Ga2AlAsTe2S (space group Cm, #8) was studied in PBEsol, where its formation energy from the elements equals -0.43 eV per atom.
Within r2SCAN+SOC, the (11-20) surface of Ir3Si2 (space group P-3m1) (4.0 Å film) is found to have an E_vac − EF of 5.21 eV.
FeB (space group P-6m2, #187) was studied in HSE06, where its DOS within ~0.4 eV of EF equals 0.280 states/eV per atom.
Within SOGGA11, Te incorporated on the Ge sublattice in post-perovskite MgGeO3 (1 in 6) is found to have a substitutional energy of 3.94 eV.
Within BEEF-vdW, Pd incorporated on the Ir sublattice in IrCoGa2 (space group Fm-3m, #225) (1 in 8) is found to have a DOS within ~0.4 eV of EF of 0.472 states/eV per atom, an electron spin polarization in an energy window around EF of 18.01 % and a largest single-site spin moment (m_max) of 0.428 Bohr magnetons.
Within r2SCAN, Au substituting for Pd (next to 2 Ga, 2 In and 7 Pd) in Pd8InGa2 (space group Immm) (1 in 24) is found to have a unit cell dimension a of 4.067 angstrom, a b-axis lattice constant of 6.928 angstrom, a cell length c of 12.18 angstrom, an average distance from the dopant site to its 11 nearest neighbors of 2.827 angstrom and a ΔV/V (per-atom volumes) of 0.441 %.
Within evGW0@r2SCAN, Ag4SiGeS6 (space group Cm, #8) is found to have a 50th-percentile optical transition energy of 6.689 eV.
Within DD-r2SCANH, Ga2S3 (space group I41md) is found to have a calculated width of the largest electronic gap close to EF of 4.524 eV and a calculated energy gap between occupied and unoccupied states of 4.524 eV. Measurements on Ga2S3 (α, monoclinic, Cc) find an optical gap of 3.44 eV.
Within PBEsol, Pb2Ti3O8 (space group C2/m, #12) is found to have an average volume per atom of 13.5 Å³ per atom.
Within HSE06, CaMnRuGe2 (space group I-4m2, #119) is found to have a DOS within ~0.4 eV of EF of 0.304 states/eV per atom, an electron spin polarization in an energy window around EF of -6.12 % and a largest single-site spin moment (m_max) of 3.994 Bohr magnetons.
The (100) surface of CaYSe2F (space group P4/nmm) (7.9 Å film) was studied in BEEF-vdW, where its EA equals 3.95 eV.
Within PBEsol, Si incorporated on the Ge sublattice (site 3 of 3) in UFe6Ge6 (space group P6/mmm, #191) (16.7% Si) is found to have a unit cell dimension a of 4.983 angstrom, a cell length c of 7.985 angstrom, an average distance from the dopant site to its 8 nearest neighbors of 2.590 angstrom and a ΔV/V (per-atom volumes) of -1.299 %.